With r2SCAN meta-GGA, we obtain for an O atom (of a hydroxyl; neighbours Zn at 2.00 Å (which has 4 O), In at 2.17 Å (5 O); H at 0.970 Å; 0.97 Å from the defect) at interstitial H (charge +1; as a hydroxyl; nearest metals Zn at 2.4 Å, Ga at 2.5 Å, In at 2.8 Å, In at 2.9 Å and Zn at 2.9 Å) in non-crystalline InGaZnO4 (remark: not checked against measurements; a learned potential made the glass; includes a lasting rearrangement of the glass; without the cell's charged background, about 0.2 eV higher per unit of positive charge; with the core hole its sign may differ) an O 1s BE shift (initial state only) vs. mean O BE of the defect-free film of 0.59 eV and an initial-state oxygen 1s core-electron binding energy minus that of the same atom without the defect of 1.01 eV.
With transition-state theory on HSE06-D3(BJ)//r2SCAN+rVV10, we obtain for the reaction O-H* + HfCp(NMe2)3 → O-Hf(C5H5)(NMe2)2* + HNMe2 (HfCp(NMe2)3 = (cyclopentadienyl)tris(dimethylamido)hafnium) at a full inhibitor layer of butyl(dimethylamino)dimethylsilane (bound by SiMe2(nBu)(NMe2) + H* → SiC6H15* + C2H7N; 2.1 per nm²) on amorphous SiO2 with 4.1 OH/nm² (1.45 nm² cell, gas at 10 Pa) (remark: not checked against measurements; an unconfirmed saddle; one patch of a glass that a learned potential made; the slab has a lower form; with estimated vibrations) an Arrhenius activation energy at 250 °C, relative to the adsorbed state of 1.00 eV, a log10(k/s⁻¹) from the adsorbed state at 250 °C of 1.2 and a log10 of the reaction probability per impingement at T = 250 °C of -11.0.